Simulation summary

[HSE06 on r²SCAN+rVV10 geometries] germanium-doped ZrO2 in the polar Pca2_1 phase, Ge on 9.38% of cation sites, zero pressure, single Zr29Ge3O64 SQS realization, uniform (no nucleation or domain walls) switching via Pbcm with through-plane O displacement past the cations (remark: the polar phase is strongly distorted): computed E_gap (at the transition state) = 5.0 eV
[HSE06 on r²SCAN+rVV10 geometries] rock salt-type AlN:Yb (25% of cations), fully relaxed Al36Yb12N48 supercell, one special quasi-random structure (remark: this method missed its lab check; 4f levels left out): computed E_gap (counting any defect levels) = 3.1 eV
[HSE06 on r²SCAN+rVV10 geometries] barium-doped Hf0.5Zr0.5O2 in the polar Pca2_1 phase, Ba on 3.12% of cation sites with compensating V_O on 1.56% of O sites, zero pressure, single Zr16Hf15BaO63 SQS realization, uniform (no nucleation or domain walls) switching via Pbcm with through-plane O displacement past the cations: computed E_gap (at the transition state) = 5.1 eV
[r²SCAN+rVV10] B-doped wurtzite AlN with B on 16.7% of cation sites, (0001) thin film under -1% biaxial strain, one quasirandom Al40B8N48 supercell (remark: the same calculation in HSE06 missed its lab check): computed E_gap (counting any defect levels) = 5.1 eV
[r²SCAN] wurtzite GaN with B on 16.7% of the cation sites, (0001) film at -1% biaxial strain, one quasi-random Ga40B8N48 cell (remark: the same calculation in HSE06 missed its lab check): computed E_gap (counting any defect levels) = 2.7 eV
[HSE06] Sn-substituted HfO2 with the tetragonal P42/nmc structure and an Sn cation fraction of 25%, fully relaxed Hf24Sn8O64 supercell, one special quasi-random structure (remark: not checked against measurements; the tetragonal cell is distorted, and is tetragonal only on average): computed E_gap (counting any defect levels) = 5.3 eV
[HSE06 on r²SCAN+rVV10 geometries] Sc-doped wurtzite AlN with Sc on 16.7% of cation sites, (0001) film with εxx = εyy = -2% in the film plane, one Al40Sc8N48 SQS supercell, all dipoles reversed together via the layered hexagonal structure: computed E_gap (at the transition state) = 3.3 eV
[HSE06 on r²SCAN+rVV10 geometries] Mg-Ta co-doped wurtzite GaN with 25% Mg and 12.5% Ta on the cation sites, fully relaxed Ga30Mg12Ta6N48 supercell, one special quasi-random structure (remark: this method missed its lab check): computed E_gap (counting any defect levels) = 2.8 eV